First-principles data

Crystal & Space group & Case & Theory & Remark & Result & experiment \\
\hline
hcp Co & P63/mmc & +1.6% biaxial strain in the (0001) plane & DFT-PBEsol & - & near-Fermi-level density of states (DOS, window half-width ≈ 0.2 eV) 0.829 states/eV per atom; spin polarization near the Fermi level -63.16 %; maximum local spin moment 1.683 μB; average in-plane stress (tensile positive) 7.761 GPa & unstrained Co (P63/mmc): ordered moment 1.72 μB (for Co, 0 K, neutron diffraction) \\
Ti2Cl3I3 & Pm & +2.25% uniaxial strain along [010] & PBE+D3(BJ) & - & first-shell I bond distance (max.) 2.817 angstrom; average lateral strain -0.434 % & - \\
fcc Pt & - & - & revPBE & - & C$_{44}$ 64.50 GPa & C44 76.5 GPa (single crystal, 300 K) \\
hexagonal B$_2$NP & P-6m2, no. 187 & under an applied pressure of 4.5 GPa & r2SCAN+rVV10 & - & theoretical min. direct gap 0.527 eV & - \\
rhombohedral TiTaC$_2$ & R-3m, no. 166 & - & optB88-vdW & - & volume per atom 11 Å3/atom & - \\
hexagonal TaMnFe$_4$ & P-6m2, no. 187 & - & DFT-r2SCAN & - & theoretical energy band gap 0.0 eV & - \\
tetragonal ordered InP$_{0.5}$As$_{0.5}$ & P-4m2, no. 115 & - & DFT-r2SCAN & - & minimum optical phonon frequency ω$_{min}$ at the Γ point (imaginary modes negative) 50.26 1/cm & - \\
tetragonal AuReO$_4$ & I4$_1$/a, no. 88 & - & DFT-PBEsol & - & volume per atom 14 Å3/atom & - \\
cubic LaGa$_6$ & Pm-3m, no. 221 & - & DFT-PBEsol & doubtful: the average over energy may be far from the value at the Fermi level itself, and can even change the other way & near-Fermi-level density of states (DOS, window half-width ≈ 0.2 eV) 1.830 states/eV per atom & - \\
orthorhombic PdAuSn$_8$ & C222, no. 21 & under an applied pressure of 4 GPa & DFT-PBEsol & doubtful & density of states at the Fermi level 0.443 states/eV per atom & - \\
Cd7HgSe8 & Cm & - & PBEsol+D3 & - & theoretical min. direct gap 0.496 eV & - \\
orthorhombic CdVO$_3$ & Cmcm, no. 63 & relaxed from Cmc2_1 & DFT (LDA) & - & ΔH$_f$ -2.0 eV atom⁻¹ & - \\
rhombohedral AgAl & R-3m, no. 166 & +2.4% isotropic strain within the (0001) plane & DFT-PBE & - & near-Fermi-level density of states (DOS, window half-width ≈ 0.2 eV) 0.358 states/eV per atom; average electron speed at the Fermi level 10.15 10⁵ m/s & - \\
LaBaPI2 & P-6m2 & at 6 GPa & r2SCAN+rVV10 & - & volume per atom 39 Å3/atom & - \\
AlInC3N6 & R3c & - & MACE-MPA-0 (machine-learned potential) & - & C$_{44}$ 27.16 GPa; Poisson's ratio (Hill) 0.315; polycrystalline longitudinal elastic wave velocity v$_l$ 7.124 km s⁻¹; isotropic aggregate V$_S$ 3.703 km s⁻¹; Debye temperature Θ$_D$ from the average sound velocity 530.3 K & - \\
GeSiO4 & C2 & at 12 GPa & DFT-PBE & - & theoretical energy band gap 4.2 eV & - \\